With r2SCAN meta-GGA, we obtain for an O atom (bonded to 1 In, 2 Ga and 1 Zn at 1.89 to 2.45 Å) in amorphous InGaZnO₄ cooled from the melt at 3 K/ps (defect-free quenched configuration #4) (remark: such values missed their lab check; a learned potential made the glass) a quadrupole coupling C_Q of ¹⁷O of 3.10 MHz and a field-gradient asymmetry η of 0.63.